Simulation summary

Within DFT (PBEsol), a (001) slab of YAuSi (Pnma, No. 62) (film thickness 3.9 Å) is found to have a vacuum work function of 2.87 eV.

Phosphorus incorporated on the oxygen sublattice (P_{O}) in ferroelectric LiTaO3 (1 of 24 replaced) was studied in MACE-MPA-0 (machine-learned potential), where its substitutional energy equals 8.05 eV.

Within hybrid DFT (HSE06), Zr2VCo2Cu (C2/m) is found to have a polycrystalline longitudinal sound velocity of 5.709 km s⁻¹, a transverse elastic wave velocity in the polycrystal of 2.935 km s⁻¹ and a Debye temperature derived from elastic moduli of 401.9 K.

Within rev-vdW-DF2, the neutral selenium vacancy (V_{Se}) (site 5 of 5) in Hf2Zr2Se5Te3 (P3m1, No. 156) (36 atoms/cell) is found to have a density of states within about 0.4 eV of the Fermi energy of 0.379 states/eV per atom.

A (110) slab of TaNi4Al5 (P4/mmm, No. 123) (film thickness 8.0 Å) was studied in hybrid DFT (HSE06), where its vacuum work function equals 4.65 eV.

Within BEEF-vdW, Ir3Cu (C2/m, No. 12) is found to have a density of states within about 0.4 eV of the Fermi energy of 0.935 states/eV per atom.

A (010) slab of ZnSnPSb (Cc, No. 9) (film thickness 4.2 Å) was studied in DFT (PBEsol), where its VBM depth below vacuum equals 4.93 eV.

Within HSEsol, the (110) surface of LiScPdGe (F-43m) (4.4 Å film) (remark: doubtful: it includes the strain energy of another functional's geometry) is found to have a surface energy per unit area of 1.31 J m-2.

Within optB88-vdW, a (11-20) slab of CoPtNiSi3 (R3m, No. 160) (film thickness 3.7 Å) (remark: doubtful: it includes the strain energy of another functional's geometry) is found to have a surface energy per unit area of 1.70 J m-2.

YB6 (Pm-3m) was studied in SG4, where its density of states within about 0.4 eV of the Fermi energy equals 0.123 states/eV per atom.

Neutral tin on the germanium site (Sn_{Ge}) (next to 4 Si) in SnSi5Ge6 (P2, No. 3) (24-atom supercell, elemental reference states) was studied in DFT (PBEsol), where its E_f equals 0.43 eV.

The neutral tantalum vacancy (V_{Ta}) in HfTaB4 (P6/mmm, No. 191) (54-atom supercell, elemental reference states) was studied in hybrid DFT (HSE06) (remark: doubtful: it includes the strain energy of another functional's geometry), where its E_f equals 1.49 eV.

Within hybrid DFT (HSE06), a (100) slab of FePt3Ga (C2/c, No. 15) (film thickness 8.7 Å) is found to have a net magnetic moment μ of 0.83 μB/atom.

Within DFT (PBEsol), a (001) slab of Hf3TiIn (Cmcm, No. 63) (film thickness 6.5 Å) is found to have a vacuum work function of 3.95 eV.

Within DFT (r2SCAN), the (110) surface of Ti2Ni3Si4 (Cmce) (9.4 Å film) is found to have a mean nearest-neighbour distance of 2.329 Å, a z_max − z_min of the slab's atomic positions of 8.803 Å and a shortest interatomic distance of 2.199 Å.

Within DFT (PBEsol), the neutral oxygen vacancy (V_{O}) (next to 1 Mg, 2 Si and 1 Zn) in MgZn3Si2O8 (Imm2, No. 44) (28-atom supercell, elemental reference states) is found to have an E_f of 5.71 eV.

The neutral ruthenium vacancy (V_{Ru}) (12-fold site) in YRu6P4 (P-6m2, No. 187) (33 atoms/cell) was studied in DFT (r2SCAN), where its mean radial displacement of the defect's first coordination shell (positive outward) equals -0.013 Å and its max. displacement of host atoms equals 0.081 Å.

Within DFT (r2SCAN), neutral zirconium on the copper site (Zr_{Cu}) in ZrCuAl2 (P4/mmm, No. 123) (32-atom supercell, elemental reference states) is found to have an E_f of 0.72 eV.

Within r2SCAN+SOC, the (101) surface of Ti4IrRh (P4/mmm) (5.8 Å film) is found to have a vacuum work function of 3.23 eV.

A (110) slab of ZrAgAl (I4mm, No. 107) (film thickness 10.7 Å) was studied in DFT (r2SCAN), where its mean nearest-neighbour distance equals 2.762 Å, its z_max − z_min of the slab's atomic positions equals 8.662 Å and its shortest interatomic distance equals 2.666 Å.

Within hybrid DFT (HSE06), a neutral interstitial hydrogen atom (H_{i}) in CsRbHgF6 (P3m1, No. 156) (27 atoms/cell) (remark: doubtful: the cells may differ in a second way, such as a distortion that only some of them made, so their differences needn't come from the stated change) is found to have a density of states within about 0.4 eV of the Fermi energy of 0.285 states/eV per atom.

Within DFT (PBEsol), a thin (100)-oriented layer of CaPd2InGa (~9 Å thick, indexed on the ordered crystal's axes, outermost Ga replaced by Sn) is found to have a density of states within about 0.2 eV of the Fermi energy of 0.584 states/eV per atom.

Within DFT (r2SCAN), a (100) slab of Pd5Au2Sb (I4/mmm, No. 139) (film thickness 10.2 Å) is found to have a surface energy per unit area of 1.34 J m-2.

Within DFT (r2SCAN), Ru2Co3Ni2 (Cm, No. 8) is found to have a net magnetic moment μ of 1.41 μB/atom.

Within TM, Eu2PBr (R-3m, No. 166) is found to have a net magnetic moment μ of 3.48 μB/atom.

Within r2SCAN+D4, the neutral chlorine vacancy (V_{Cl}) in Fr2AgInCl6 (Fm-3m, No. 225) (40-atom supercell, elemental reference states) is found to have an E_f of 3.12 eV.

Mercury incorporated on the zinc sublattice (Hg_{Zn}) (site 1 of 2) in ScZr5Zn4 (P4/mmm, No. 123) (1 of 16 replaced) was studied in GAM (remark: doubtful: it includes the strain energy of another functional's geometry), where its substitutional energy equals 0.94 eV.

Within DFT (LDA), the (110) surface of Ge2STe (P21/m) (9.9 Å film) is found to have a VBM depth below vacuum of 5.17 eV.

Gold incorporated on the aluminum sublattice (Au_{Al}) in B2 CoAl (Pm-3m, No. 221) (1 of 16 replaced) was studied in DFT (PBEsol), where its substitutional energy equals 2.27 eV.

Within DFT (r2SCAN), Al substituting for Ga in CuGaGe (F-43m) (1 in 8) is found to have an a-axis length of 5.794 Å, an average distance from the dopant site to its 4 nearest neighbors of 2.504 Å and a per-atom volume change ΔV/V0 of -0.257 %.

Within DFT (r2SCAN), bismuth incorporated on the tellurium sublattice (Bi_{Te}) (site 1 of 3) in a sheet of V2Te3 (Bi doping level: 8.33%) is found to have a geometric thickness (center to center of the outermost atoms) of 4.745 Å, an average distance from the dopant site to its 3 nearest neighbors of 2.834 Å and a ΔA_atom/A_atom of -1.237 %.

CsRb3Ir2Cl2Br10 (Pmm2, No. 25) was studied in PET-OMat-S (machine-learned potential), where its transverse elastic wave velocity in the polycrystal equals 1.005 km s⁻¹ and its Debye temperature derived from elastic moduli equals 103.2 K.